DFT results

CaAlSi (space group P4/nmm, tetragonal)
functional: HSE06 hybrid DFT
density of states N(E) averaged over approximately EF ± 0.2 eV: 0.551 states/eV per atom